{"compound": "reaction Ti(N(CH3)2)3(Cp)* → Ti(CH3NCH2)(N(CH3)2)2(Cp)* + H* on Si-terminated C54-TiSi2(111)", "method": "rev-vdW-DF2", "remark": "this method missed its lab check; the barrier may be too low, as DFT didn't follow the whole path", "activation energy from the adsorbed reactant [eV]": 1.11, "transition-state energy referenced to the vapor-phase reactant [eV]": -0.13}